## DyFe2Ge2 [I4/mmm], (103) surface, ending in Fe over Ge
DFT (r2SCAN) results
direction-averaged surface stress (tensile positive): 0.8 N/m

## GaBeCuSe3 (010) surface [Cm, monoclinic], terminated by GaBeCuSe3 over GaBeCuSe3
DFT (r2SCAN) results
direction-averaged surface stress (tensile positive): 0.5 N/m